DFT results

formula; case; functional; remark; result
CH3C(CH2)(O)C(CH2)CH2* → CH3C(CH2)(O)C(CH)CH2* + H* on Ru(10-11); -; optB88-vdW//rev-vdW-DF2; not checked against measurements; ΔE_rxn (species adsorbed separately) -0.20 eV
surface reaction cyclo[CH2CH2CH2CH2CH2](ads) → cyclo[CH2CH2CH2CH2CH](ads) + H(ads) on Mo(110); -; r2SCAN+rVV10//rev-vdW-DF2; not checked against measurements; ΔE_rxn (species adsorbed separately) -0.86 eV
ordinary-density a-SiO2 constructed with a bond-switching algorithm; reaction Si-O + HF → Si-F + H-O of one molecule with one Si-O bond, averaged over 3 representative bonds; PBE0-D3(BJ) on r2SCAN+rVV10 geometries; "the same calculation in r2SCAN+rVV10 missed its lab check on reaction energies; the glass is a bond-switching model"; energy of the product minus that of the free molecule plus the empty glass 0.22 eV